First-principles data

a-(ZnO)0.706(SnO2)0.225(Ga2O3)0.07 by r²SCAN with HSE06's shift (remark: a learned potential made the glass) => refractive index n at λ = 633 nm 2.046
a-Si47N17H36 (at.%, ρ = 2.160 g/cm³) by r²SCAN with HSE06's shift (remark: a learned potential made the glass; this method failed a lab check: refractive index) => refractive index n at λ = 633 nm 2.861
a-(In2O3)0.476(ZnO)0.306(Ga2O3)0.137(SnO2)0.081 by r²SCAN with HSE06's shift (remark: a learned potential made the glass) => refractive index n at λ = 633 nm 2.104
a-(In2O3)0.421(Ga2O3)0.333(SnO2)0.246 by r²SCAN with HSE06's shift (remark: a learned potential made the glass) => refractive index n at λ = 633 nm 2.047
a-Si43N42H15 (at.%, ρ = 2.571 g/cm³) by r²SCAN with HSE06's shift (remark: a learned potential made the glass; this method failed a lab check: refractive index) => refractive index n at λ = 633 nm 2.224
a-Si57H43 (at.%, ρ = 1.748 g/cm³) by r²SCAN with HSE06's shift (remark: a learned potential made the glass; this method failed a lab check: refractive index) => refractive index n at λ = 633 nm 2.885
a-Si85B5H10 (at.%, ρ = 2.246 g/cm³) by r²SCAN with HSE06's shift (remark: a learned potential made the glass; this method failed a lab check: refractive index) => refractive index n at λ = 633 nm 4.065
amorphous Zn69Sn24Al7 oxide by r²SCAN with HSE06's shift (remark: a learned potential made the glass) => refractive index n at λ = 633 nm 2.042